SrRhPdP2 (I-4m2, #119) by r²SCAN-L → density of states within about 0.4 eV of the Fermi level 0.607 states/eV per atom